First-principles data

Calculations on the Hf_Zr–C_O center in monoclinic ZrO2 (space group P21/c, #14) (charge +3, spin 1/2, on the O site with 3 Zr at a mean 2.09 Å, about C1 symmetry, nucleus: Zr with 7 O at 2.09 to 2.23 Å, 2.92 Å from the atom with the most spin) with HSE06 (remark: the isotropic part lacks core polarization) yield a b(⁹¹Zr) (axial hf coupling, A∥ = a + 2b) of -1.84 MHz.